DFT results

With r²SCAN on HSE06 geometries, we obtain for the Sc_Si–Sc_Si center in 4H-silicon carbide (4H polytype, charge -1, spin 1/2, on the quasi-cubic site of Si and the quasi-cubic site of Si, about C1 symmetry, nucleus: Sc with 4 C at 2.09 to 2.13 Å, part of the defect, 2.12 Å from the atom with the most spin) (remark: transition-metal guests' couplings missed their lab check) a scandium-45 isotropic hyperfine constant of 20.2 MHz and a (A_∥ − a_iso)/2 for the ⁴⁵Sc nucleus of 13.8 MHz.

Calculations on the Sc_Zr–Ga_Zr center in monoclinic zirconium dioxide (charge -1, spin 1/2, about C1 symmetry, nucleus: Sc with 7 O at 2.06 to 2.29 Å, part of the defect, 2.29 Å from the atom with the most spin) with HSE06 (remark: transition-metal guests' couplings missed their lab check; this charge is never the stable one) yield a scandium-45 isotropic hyperfine constant of -10.8 MHz and a (A_∥ − a_iso)/2 for the ⁴⁵Sc nucleus of 0.35 MHz.

With PBEsol on HSE06 geometries, we obtain for the Sc_Hf–La_Hf center in ordered Hf0.5Zr0.5O2 [Pc, No. 7] (polar orthorhombic phase, Hf and Zr in alternate (001) planes, charge -1, spin 1/2, about C1 symmetry, nucleus: Sc with 7 O at 2.06 to 2.31 Å, part of the defect, 2.1 Å from the atom with the most spin) (remark: transition-metal guests' couplings missed their lab check; this charge is never the stable one) a scandium-45 isotropic hyperfine constant of -11.9 MHz and a (A_∥ − a_iso)/2 for the ⁴⁵Sc nucleus of 1.07 MHz.

With DD-PBE0 on HSE06 geometries, we obtain for the Ta_Hf–Sc_Hf center in monoclinic hafnia [P21/c, No. 14] (charge +1, spin 1/2, about C1 symmetry, nucleus: Sc with 7 O at 2.05 to 2.31 Å, part of the defect, 2.19 Å from the atom with the most spin) (remark: transition-metal guests' couplings missed their lab check) a scandium-45 isotropic hyperfine constant of -11.8 MHz and a (A_∥ − a_iso)/2 for the ⁴⁵Sc nucleus of -0.32 MHz.

Calculations on the Sc_Ga–Fe_Ga center in alpha-gallium nitride (charge 0, spin 5/2, about C1 symmetry, nucleus: Sc with 4 N at 2.05 to 2.07 Å, part of the defect, 3.21 Å from the atom with the most spin) with PBEsol on HSE06 geometries (remark: transition-metal guests' couplings missed their lab check) yield a scandium-45 isotropic hyperfine constant of 5.45 MHz and a (A_∥ − a_iso)/2 for the ⁴⁵Sc nucleus of -0.69 MHz.